Q: What does r2SCAN give for CaCuAs₂O₇ (P2₁/c)?
A: The elongation of the equilibrium morphology is 1.1, the flatness of the equilibrium crystal habit is 1.12, the Wulff area ratio A_{hkl}/A_total for the dominant form is 38 %, the area-weighted mean surface energy from the Wulff construction is 0.70 J m-2, the formation energy of a 5-nanometer particle is -1.631 eV per atom and the sphericity Ψ of the equilibrium particle shape is 0.91.

Q: What does r2SCAN give for YCoNi (Imma)?
A: The elongation of the equilibrium morphology is 1.02, the flatness of the equilibrium crystal habit is 1.04, the Wulff area ratio A_{hkl}/A_total for the dominant form is 22 %, the area-weighted mean surface energy from the Wulff construction is 1.57 J m-2, the formation energy of a 5-nanometer particle is -0.021 eV per atom and the sphericity Ψ of the equilibrium particle shape is 0.97.

Q: What does r²SCAN+rVV10 give for KInTe₂ (I4/mcm)?
A: The elongation of the equilibrium morphology is 1.74, the flatness of the equilibrium crystal habit is 1, the Wulff area ratio A_{hkl}/A_total for the dominant form is 40 %, the area-weighted mean surface energy from the Wulff construction is 0.36 J m-2, the formation energy of a 5-nanometer particle is -0.784 eV per atom and the sphericity Ψ of the equilibrium particle shape is 0.92.

Q: What does r2SCAN give for Sr₃Nb₂O₇ (I4/mmm)?
A: The elongation of the equilibrium morphology is 1, the flatness of the equilibrium crystal habit is 1.153, the Wulff area ratio A_{hkl}/A_total for the dominant form is 29 %, the area-weighted mean surface energy from the Wulff construction is 1.05 J m-2, the formation energy of a 5-nanometer particle is -2.951 eV per atom and the sphericity Ψ of the equilibrium particle shape is 0.92.